First-principles data

compound & space group & system & theory & remark & result \\
\hline
HfNi3 & Pmmn & on the lattice of NbNi3 & r2SCAN & - & average nearest-neighbor distance 2.450 Å; mean bond length between the Hf site and its 12 nearest neighbours 2.596 Å \\
In$_{3}$Te$_{2}$S$_{2}$ & No. 12 & keeping the Y$_{3}$Te$_{2}$S$_{2}$ lattice & PBEsol & - & average nearest-neighbor distance 2.760 Å; average distance from the In site to the atoms in its nearest-neighbour shell 2.655 Å \\
Ca2Ir2Al & Immm & +1.5% uniaxial strain along [001], other dimensions held & r2SCAN & - & average nearest-neighbor distance 2.717 Å; minimum first-shell distance around Ir 2.515 Å; first-shell Ir bond distance (max.) 2.603 Å \\
lithium hydride (LiH) & No. 194 & - & PBEsol & doubtful & average nearest-neighbor distance 1.882 Å; a-axis lattice constant 3.260 Å; c 4.071 Å; mean bond length between the Li site and its 4 nearest neighbours 1.920 Å \\